Simulation summary

We ran TPSS on rhombohedral TiMo4N5 (space group R-3m) and found that its mean density of states in a window of roughly ±0.2 eV centred on E_F is 0.598 states/eV per atom.

When AgIn (space group P-3m1) (+3% biaxial strain in the (0001) plane, other dimensions held) is calculated with r2SCAN (remark: doubtful: the k-mesh, or the interpolation on it, may be too coarse), the mean density of states in a window of roughly ±0.2 eV centred on E_F is 0.368 states/eV per atom and the Fermi-surface average of v_F is 9.579 10⁵ m/s.

When V6AlSb (space group Pm-3) is calculated with PBE, the mean density of states in a window of roughly ±0.2 eV centred on E_F is 1.512 states/eV per atom.

We ran r2SCAN on rhombohedral Zr2Si3C3Sn2 (space group R3m) (at the lattice parameters of Ge2Si3C3Sn2) and found that its mean density of states in a window of roughly ±0.2 eV centred on E_F is 0.305 states/eV per atom.

We ran r2SCAN on tetragonal Zn4Ni3Cu (space group I4/mmm) ((001)-plane biaxial strain: +1.6%, cell clamped out of plane) and found that its mean density of states in a window of roughly ±0.2 eV centred on E_F is 0.391 states/eV per atom, its strain-induced change in total energy is 6.309 meV/atom and its average in-plane stress (tensile positive) is 4.923 GPa.

We ran PBE on trigonal MoZrN2 (space group P-3m1) (remark: doubtful) and found that its mean density of states in a window of roughly ±0.2 eV centred on E_F is 0.336 states/eV per atom and its Fermi-surface average of v_F is 3.346 10⁵ m/s.

When cubic CuNi (space group Pm-3m) is calculated with PBE (remark: doubtful), the mean density of states in a window of roughly ±0.2 eV centred on E_F is 1.214 states/eV per atom and the spin polarization near E_F is -44.52 %.

When PdNiGeSi (space group Pmn21) is calculated with PW91, the mean density of states in a window of roughly ±0.2 eV centred on E_F is 0.278 states/eV per atom.